Simulation summary

* MgSiO₃ post-perovskite, Sb_Mg, 1 in every 12 substituted: HISS calculated width of the largest electronic gap close to EF 2.877 eV, calculated highest occupied to lowest unoccupied eigenvalue gap 2.516 eV, total spin moment ms of the cell 1 μB, largest on-site spin moment 0.197 μB; vs measured: undoped MgSiO3 (enstatite, Pbca): band gap = 8.8 eV (300 K, normal-incidence specular reflectance)
* TiIn, (001) film, about 10 Å thick ({10-10} on the underlying hexagonal axes): HSE06 (remark: doubtful: the cells may be in different spin or electronic states, so their differences needn't come from the stated change) near-Fermi-level density of states (DOS, window half-width ≈ 0.2 eV) 0.834 states/eV per atom